Simulation summary

Formula & Space group & Case & Method & Calculated Eg [eV] \\
\hline
monoclinic O8Sr2Zr3(110) & C2/m & 5.6 Å film & HISS & 5.6 \\